1. TiWAl<sub>2</sub>Co<sub>2</sub> in Imm2, 1/1 superlattice: PBE ρ<sub>calc</sub> 8.369 g/cc, mean nearest-neighbor separation 2.509 Å, a-axis lattice constant 4.875 Å, unit-cell edge length b 4.955 Å, lattice constant c 6.629 Å, average distance d<sub>avg</sub> from Co to the 6 nearest atoms 2.413 Å